Calculated properties

When the step along [1-10] on the (110) surface of Cu in Fm-3m (unreconstructed, one layer high, from the vicinal (9 9 -1) surface with terraces 16.1 Å wide) is calculated with RPBE on rescaled PBEsol geometries (remark: the same calculation in r2SCAN+rVV10 missed its lab check; not converged with the slab's thickness or the k-mesh), the formation energy per step-edge period is -5 meV and the ledge energy per unit length is -2.0 meV/Å.
When the loosely packed step along the [1-100] direction on the (0001) facet of titanium in P6_3/mmc (unreconstructed monolayer-high steps modeled by a (11-27) vicinal slab with 5.1 Å terraces, mean value for the two steps that alternate) is calculated with r2SCAN+rVV10 on rescaled PBEsol geometries (remark: this method missed its lab check), the formation energy per step-edge period is 538 meV and the ledge energy per unit length is 106.1 meV/Å.
When the loosely packed step along the [11-2] direction on the (111) facet of cobalt in Fm-3m (obtained from the unreconstructed stepped (243) surface with single-layer steps and 7.3 Å terraces) is calculated with RPBE on rescaled PBEsol geometries (remark: the same calculation in r2SCAN+rVV10 missed its lab check), the formation energy per step-edge period is 764 meV and the ledge energy per unit length is 175.5 meV/Å.